4H-SiC [P63mc], Rh on Si's site, 4H polytype, hexagonal (h) Si site, charge +1, no free-carrier scattering, averaged over directions by HSE06 (partly with r²SCAN force constants) + T-matrix and Boltzmann transport (remark: the same calculation in r2SCAN missed its lab check on dopants that give free carriers; the defect's scattering is probably a little low; from a small supercell, whose images affect the defect strongly) -> threshold defect concentration (lowering the lattice thermal conductivity at 300 K by 10%) 1.3e+18 cm⁻³, threshold defect concentration (lowering the lattice thermal conductivity at 300 K by 50%) 4.6e+19 cm⁻³
alpha-Ga2O3, Na_Ga center, charge -2, no free-carrier scattering, averaged over directions by PBEsol (partly with r²SCAN force constants) + T-matrix and Boltzmann transport (remark: the same calculation in r2SCAN missed its lab check on dopants that give free carriers; the defect's scattering is probably a little low) -> threshold defect concentration (lowering the lattice thermal conductivity at 300 K by 10%) 1.5e+20 cm⁻³
wurtzite AlN [P63mc], vacancy on N's site, charge +1, no free-carrier scattering, averaged over directions by r²SCAN + T-matrix and Boltzmann transport (remark: this method missed its lab check on dopants that give free carriers; the defect's scattering is probably a little low; a lower structure may have been missed; this charge state may not be the stable one) -> threshold defect concentration (lowering the lattice thermal conductivity at 300 K by 10%) 7.7e+18 cm⁻³, threshold defect concentration (lowering the lattice thermal conductivity at 300 K by 50%) 1.2e+20 cm⁻³
cubic BN, Al_i center, charge +3, no free-carrier scattering by r²SCAN + T-matrix and Boltzmann transport (remark: this method missed its lab check on dopants that give free carriers; the defect's scattering is probably a little low) -> threshold defect concentration (lowering the lattice thermal conductivity at 300 K by 10%) 2.5e+18 cm⁻³, threshold defect concentration (lowering the lattice thermal conductivity at 300 K by 50%) 3.9e+19 cm⁻³